Formula	Symmetry	Functional	Remark	E_form [eV per atom]	experiment
Lu2Si2O7	C2/m	vdW-DF	-	-3.3	-
CuW₃	Immm	r2SCAN	-	0.4	-
NbRu₆Ta	P4/mmm	PET-OMAD-S (machine-learned potential)	-	-0.2	-
AgCsS	P-6m2	MACE-MPA-0 (machine-learned potential)	-	-0.6	-
AlCTi₂	R3m	PBEsol	-	-0.7	-
MgAlSiN3	P21	PBEsol	-	-1.3	-
InGa4AsBi4	R3m	HSE06	-	-0.1	-
F₆InKNaRb	F-43m	r2SCAN	-	-3.0	-
MgAg2SiTe4	I-4	PBEsol	-	-0.2	-
In4AlGaP2As4	Cm	PBEsol+D3	doubtful: it includes the strain energy of another functional's geometry	-0.2	-
Cu2OSe	I-42d	r2SCAN	-	-0.3	-
Ni2InSn	P4/mmm	HSE06	doubtful: it includes the strain energy of another functional's geometry	-0.2	-
Ba₂CrNbO₂S₄	I4/mmm	rev-vdW-DF2	not the ground state; doubtful: it includes the strain energy of another functional's geometry	-1.9	-
Cl₆InK₂Tl₃	C2	PBEsol	-	-1.3	-
BiIn₃P₂	I-4m2	r2SCAN	-	-0.2	-
TaTi3Mo4	Pmmm	r²SCAN+SOC	-	-0.1	-
MgH2	Pnma	PBEsol	-	-0.2	MgH2 (P42/mnm): formation enthalpy = -74 kJ/mol (298 K)
B₂InP₂Sb	P3m1	HSE06	doubtful: it includes the strain energy of another functional's geometry	0.2	-
IrPtTi	P6₃/mmc	PET-OMAD-S (machine-learned potential)	-	-0.8	-
Ca₂La₂Ru	P4/mmm	HSE06	doubtful: it includes the strain energy of another functional's geometry	-0.2	-
AlNiRuTi	F-43m	PBEsol	-	-0.7	-
BiAlTe3	P21/m	PET-OMAD-S (machine-learned potential)	-	-0.3	-
C₂GeSTi₄	P-6m2	HSE06	doubtful: it includes the strain energy of another functional's geometry	-1.2	-
LaScSbTe	R3m	r²SCAN+SOC	-	-1.5	-